DFT results

According to r²SCAN+rVV10, amorphous 46.2Al2O3–48.5ZrO2–5.3Nb2O5 (mol%) (remark: a learned potential made the glass) has a vibrational specific heat (harmonic, T = 100 K) of 0.191 J g⁻¹ K⁻¹, a vibrational specific heat (harmonic, T = 150 K) of 0.321 J g⁻¹ K⁻¹, a vibrational specific heat (harmonic, T = 200 K) of 0.433 J g⁻¹ K⁻¹, a vibrational specific heat (harmonic, T = 250 K) of 0.521 J g⁻¹ K⁻¹, a vibrational specific heat (harmonic, T = 300 K) of 0.588 J g⁻¹ K⁻¹ and a vibrational specific heat (harmonic, T = 400 K) of 0.678 J g⁻¹ K⁻¹.
At the r²SCAN+rVV10 level, amorphous Si0.67B0.19Al0.14O0.565N0.847 (remark: a learned potential made the glass) shows a vibrational specific heat (harmonic, T = 100 K) of 0.198 J g⁻¹ K⁻¹, a vibrational specific heat (harmonic, T = 150 K) of 0.354 J g⁻¹ K⁻¹, a vibrational specific heat (harmonic, T = 200 K) of 0.498 J g⁻¹ K⁻¹, a vibrational specific heat (harmonic, T = 250 K) of 0.624 J g⁻¹ K⁻¹, a vibrational specific heat (harmonic, T = 300 K) of 0.732 J g⁻¹ K⁻¹ and a vibrational specific heat (harmonic, T = 400 K) of 0.896 J g⁻¹ K⁻¹.
According to r²SCAN+rVV10, amorphous As31Se52Te17 (remark: a learned potential made the glass) has a vibrational specific heat (harmonic, T = 500 K) of 0.285 J g⁻¹ K⁻¹ and a vibrational specific heat (harmonic, T = 600 K) of 0.287 J g⁻¹ K⁻¹.
At the r2SCAN meta-GGA level, amorphous Zr59B25Ti16 (remark: a learned potential made the glass) shows a vibrational specific heat (harmonic, T = 100 K) of 0.206 J g⁻¹ K⁻¹, a vibrational specific heat (harmonic, T = 150 K) of 0.266 J g⁻¹ K⁻¹, a vibrational specific heat (harmonic, T = 200 K) of 0.302 J g⁻¹ K⁻¹, a vibrational specific heat (harmonic, T = 250 K) of 0.325 J g⁻¹ K⁻¹, a vibrational specific heat (harmonic, T = 300 K) of 0.340 J g⁻¹ K⁻¹ and a vibrational specific heat (harmonic, T = 400 K) of 0.358 J g⁻¹ K⁻¹.
At the r²SCAN+rVV10 level, amorphous 72.6Al2O3–23ZrO2–4.4Ta2O5 (mol%) (remark: a learned potential made the glass) shows a vibrational specific heat (harmonic, T = 500 K) of 0.797 J g⁻¹ K⁻¹ and a vibrational specific heat (harmonic, T = 600 K) of 0.837 J g⁻¹ K⁻¹.
According to r2SCAN meta-GGA, amorphous Ti28W28Co27N17 (remark: a learned potential made the glass) has a vibrational specific heat (harmonic, T = 500 K) of 0.284 J g⁻¹ K⁻¹ and a vibrational specific heat (harmonic, T = 600 K) of 0.289 J g⁻¹ K⁻¹.
According to r²SCAN+rVV10, amorphous Si90Y10 oxynitride with 63% N (remark: a learned potential made the glass) has a vibrational specific heat (harmonic, T = 100 K) of 0.187 J g⁻¹ K⁻¹, a vibrational specific heat (harmonic, T = 150 K) of 0.323 J g⁻¹ K⁻¹, a vibrational specific heat (harmonic, T = 200 K) of 0.446 J g⁻¹ K⁻¹, a vibrational specific heat (harmonic, T = 250 K) of 0.553 J g⁻¹ K⁻¹, a vibrational specific heat (harmonic, T = 300 K) of 0.642 J g⁻¹ K⁻¹ and a vibrational specific heat (harmonic, T = 400 K) of 0.777 J g⁻¹ K⁻¹.
At the r²SCAN+rVV10 level, amorphous 36.8In2O3–34.2Ga2O3–29.1ZnO (mol%) (remark: a learned potential made the glass) shows a vibrational specific heat (harmonic, T = 100 K) of 0.189 J g⁻¹ K⁻¹, a vibrational specific heat (harmonic, T = 150 K) of 0.273 J g⁻¹ K⁻¹, a vibrational specific heat (harmonic, T = 200 K) of 0.338 J g⁻¹ K⁻¹, a vibrational specific heat (harmonic, T = 250 K) of 0.386 J g⁻¹ K⁻¹, a vibrational specific heat (harmonic, T = 300 K) of 0.420 J g⁻¹ K⁻¹ and a vibrational specific heat (harmonic, T = 400 K) of 0.464 J g⁻¹ K⁻¹.